Calculated properties

Compound  System  Functional  Remark  ω_harm [cm^-1]
otherwise H-covered Si(110)  band of the Si-Si stretch of SiH3 bonded to Si (mixed with the motion of the slab's own bonds; one mode per cell) at the reacting site before the step SiH3* → SiH* + H2(g) (at two bonded surface atoms (Si-SiH3 and Si-H)), 1.3 nm² cell  DFT (PBEsol)  less sure, as it couples to atoms that were held  443